Calculated properties

According to r²SCAN, the (10-10) face of Co3Ga (P63/mmc) (slab: large) has an adsorption energy of O by r2SCAN of 0.19 eV. According to r²SCAN, ScAlGe3O9 (P-1) has a calculated band gap of 3.5 eV. According to rev-vdW-DF2, AlNbSe2I5 (C2/m) has a net moment of 0.0 μB/atom. At the r²SCAN level, the (110) surface of CoNi3Ga4 (Im-3m) (slab: large) shows an adsorption energy of H by r2SCAN of -0.25 eV, an adsorption energy of S by r2SCAN of -1.25 eV and an adsorption energy of H less that of S by r2SCAN of 1.00 eV. According to r2SCAN+D4, BSe (R-3m) has a bulk modulus of 49 GPa. According to HSE06, B5O6Br3 (R-3c) has an energy of formation of -1.9 eV/atom. According to r²SCAN, Bi12SnO20 (I23) has a bulk modulus of 60 GPa. At the r²SCAN level, Ti2ReRu5Al4 (P-3m1) shows an energy of formation of -0.7 eV/atom. According to HSE06, K12SiTe3F10 (R-3m) has a calculated band gap of 3.4 eV. According to band alignment (HSE06, as a correction to r2SCAN+rVV10), the (11-20) face of MgBeSiC2 (P3m1) (against: water) (remark: a learned potential puts a cut that couldn't be used 0.66 J/m² lower) has a margin for making hydrogen at pH 7 by HSE06 of 1.52 eV, a margin for making oxygen at pH 7 by HSE06 of -0.55 eV and a limiting margin for splitting neutral water by HSE06 at the most stable face of -0.55 eV. At the PBEsol level, Cs3Sc8Th3Se16 (R-3m) shows a bulk modulus of 51 GPa. At the HSE06 level, K2NaTlSn2O6 (Cm) shows a calculated least direct gap of 3.50 eV and a calculated band gap with spin-orbit coupling of 3.42 eV. According to r²SCAN, Ti2Mo2Tc2Al (R-3m) has a density of 8.07 g/cm³, an energy above competing phases of 78 meV/atom, a cohesive energy of 5.62 eV/atom and a states at Fermi level of 0.80 per eV per atom. At the HSE06 level, Na5WSbSe8 (I-4m2) shows a calculated least direct gap of 2.18 eV. At the r²SCAN level, L12 NiAu3 shows a density of 17.08 g/cm³, an energy above competing phases of 115 meV/atom, a cohesive energy of 3.62 eV/atom and a states at Fermi level of 0.67 per eV per atom. According to HSE06, Sn5O6 (P21) has a calculated least direct gap of 2.77 eV.